First-principles data

ordered Cs5AsS4I0.5Cl1.5 (space group Cm, #8) by HSEsol -> magnetic moment 0.0 μB/atom
luzonite Cu3AsS4 by DFT (r2SCAN) -> magnetic moment 0.0 μB/atom
BaPd2In3 (space group P6/mmm, #191) by DFT (r2SCAN) -> magnetic moment 0.0 μB/atom
Ca7Ce8Re8CuH48 (space group R3m, #160) by DFT (r2SCAN) (remark: the magnetic order is undecided) -> magnetic moment 0.1 μB/atom
Y3AcBi8Ta4O28 (space group P2/m, #10) by r2SCANh -> magnetic moment 0.0 μB/atom
Ba2InO3F (space group P4/nmm, #129) by r2SCAN+rVV10 -> magnetic moment 0.0 μB/atom
OsPt3Si4 (space group Pm) by DFT (r2SCAN) -> magnetic moment 0.0 μB/atom
NiMo17N36 (space group R3m, #160) by r2SCANh (remark: the magnetic order is undecided) -> magnetic moment 0.1 μB/atom
BaGa2GeS6 (space group P1, #1) by r2SCAN+rVV10 -> magnetic moment 0.0 μB/atom
K2SrP4O12 (space group I-4, #82) by DFT (r2SCAN) -> magnetic moment 0.0 μB/atom
Sc6Rh7Al16 (space group Fm-3m) by DFT (r2SCAN) -> magnetic moment 0.0 μB/atom
Bi5Fe2O12 (space group C2/m, #12) by DFT (r2SCAN) -> magnetic moment 0.0 μB/atom
Ca4MnO5 (space group I4/m) by r2SCAN+U -> magnetic moment 0.0 μB/atom
CaHf7O15 (space group P1, #1) by DFT (r2SCAN) -> magnetic moment 0.0 μB/atom
RbGeIO6 (space group P312) by DFT (r2SCAN) -> magnetic moment 0.0 μB/atom
B2 RuGa (space group Pm-3m, #221) by DFT (r2SCAN) -> magnetic moment 0.0 μB/atom
BaLu2ZnO5 (space group Pnma, #62) by DFT (r2SCAN) -> magnetic moment 0.0 μB/atom
ThIrAl (space group P-62m, #189) by DFT (r2SCAN) -> magnetic moment 0.0 μB/atom
ordered Pb4Mg0.25Zn0.75TiNb2O12 (space group Cm, #8) by DFT (r2SCAN) -> magnetic moment 0.0 μB/atom
MgFeGaO4 (space group P4122) by DFT (r2SCAN) -> magnetic moment 0.0 μB/atom
UFeZn2 (space group P2_1/m, #11) by DFT (r2SCAN) -> magnetic moment 0.0 μB/atom
W3I7 (space group C2/c, #15) by DFT (r2SCAN) -> magnetic moment 0.0 μB/atom
wurtzite-stannite Cu2ZnSiSe4 by DFT-PBEsol -> magnetic moment 0.0 μB/atom
NaNb2Te4 (space group P3m1, #156) by r2SCAN+rVV10 (remark: the magnetic order is undecided) -> magnetic moment 0.0 μB/atom
Sc3Se2S2 (space group Cmmm) by DFT (r2SCAN) -> magnetic moment 0.0 μB/atom
MgAl6O10 (space group Cm, #8) by DFT (r2SCAN) -> magnetic moment 0.0 μB/atom
BiCuO2 (space group P21/m) by rev-vdW-DF2 -> magnetic moment 0.0 μB/atom
Na2Lu2B2TeO10 (space group P2_1/c, #14) by r2SCAN+rVV10 -> magnetic moment 0.0 μB/atom
Ag2CdSiO4 (space group I-4, #82) by hybrid DFT (HSE06) -> magnetic moment 0.0 μB/atom
LiVP4O12·6H2O (space group C2/c, #15) by r2SCAN+rVV10 (remark: the magnetic order is undecided) -> magnetic moment 0.1 μB/atom
CaIrO3-type Al2O3 (space group Cmcm) by r2SCAN+rVV10 -> magnetic moment 0.0 μB/atom
ScInTe3 (space group Cmc2_1, #36) by r2SCAN+rVV10 -> magnetic moment 0.0 μB/atom